DFT results

Compound & Space group & System & Theory & Result \\
\hline
Cu & Fm-3m, cubic & atomic iodine adsorbed on the (100) surface, unreconstructed vicinal (9 -1 1) surface, steps along [011], terrace width 11.4 Å, one I per 7.6 Å of step length, I at a mid-terrace site coordinated to 4 terrace Cu & DFT-PBEsol & height above the unrelaxed terrace 1.96 Å; shortest I-Cu distance 2.66 Å \\
Ir & Fm-3m, cubic & Mo impurity on the (111) surface, Mo substituting for a mid-terrace surface Ir atom on unreconstructed vicinal (332), close-packed B-type steps (triangular microfacet), terrace width 12.5 Å, one Mo per 8.1 Å of step & DFT-PBEsol & height above the unrelaxed terrace -0.07 Å; shortest Mo-Ir distance 2.63 Å \\